Task: estimate the PBEsol+DMFT result for AlCo₃Y₂Ge₄ (space group P4̄m2).
Answer: maximum dynamically screened moment of a d shell in the paramagnetic state 0.401 μ_B and largest unscreened (instantaneous) d-shell local moment 1.455 μ_B

Q: What does PBEsol+DMFT give for Cs_K in K₂TiO₃ (potassium metatitanate) (space group Cmcm) (1 in 12)?
A: The maximum dynamically screened moment of a d shell in the paramagnetic state is 0.036 μ_B and the largest unscreened (instantaneous) d-shell local moment is 1.211 μ_B.